{"compound": "symmetric tilt grain boundary in hcp Os with tilt axis [1-100] and grain boundary plane (11-25)", "method": "r2SCAN", "closest Os-Os approach [Å]": 2.35}